Compound; Symmetry; Case; Theory; Result
yttrium carbodiimide (Y2(CN2)3); R-3c; Zr substitutional on Y (Zr_Y); HSE06; "transition level above valence band (+1/0) 3.88 eV; transition level below conduction band (+1/0) 1.34 eV; transition level above valence band (0/-1) 4.31 eV; transition level below conduction band (0/-1) 0.92 eV; transition level above valence band (-1/-2) 4.83 eV; transition level below conduction band (-1/-2) 0.40 eV"
Ba2OSe; Pmn21; F on Se's site; r2SCAN+rVV10 with HSE06 band edges; "transition level above valence band (+1/0) 2.74 eV; transition level below conduction band (+1/0) 0.16 eV"